First-principles data

Zr$_{2}$TaAu$_{2}$ [I4/mmm] by HSE12 -> mean atomic volume 19.4 Å3/atom
RbNaCdO$_{2}$, slab cut parallel to the (001) plane, about 7 Å thick (on the ordered crystal's own axes), with Cs for the outermost Rb by DFT (PBEsol) -> IP 3.49 eV